Computed values

| Formula | Space group | Case | Functional | Mean electron mass [m_e] |
|---|---|---|---|---|
| LiAlS2 | I-42d | - | AM05 | 0.43 |
| Al2 As2 Ga2 P1 Sb1 | Pm, no. 6 | - | DFT (r2SCAN) | 0.16 |
| Pt1 S3 Se1 Sn1 | Cm, no. 8 | - | DFT (LDA) | 0.40 |
| ordered Cd0.8Hg0.2Se | I-4m2, no. 119 | - | DFT (r2SCAN) | 0.07 |
| Al4 Ga1 N1 P4 | Imm2, no. 44 | - | DFT (r2SCAN) | 0.24 |
| Si1 Te3 Y1 | P-31m, no. 162 | two-dimensional crystal, 3 monolayers | rVV10 | 0.33 |
| Ba2 H2 Se3 Te1 Y2 | Fmmm, no. 69 | - | SG4 | 0.36 |
| As2 Ga4 In1 P3 | Imm2, no. 44 | - | DFT-PBEsol | 0.06 |
| Ge2 O7 Sc2 | P21/c, no. 14 | - | DFT-PBEsol | 0.59 |
| Au1 Br7 Cs2 | I4/mmm, no. 139 | - | DFT-PBEsol | 0.28 |
| In2Ga4TeS3Se2 | Cm | - | rev-vdW-DF2 | 0.21 |
| ordered GaTe0.5Se0.5 | Pnma, no. 62 | two-dimensional crystal, 1L nanosheet | LDA (VWN) | 0.15 |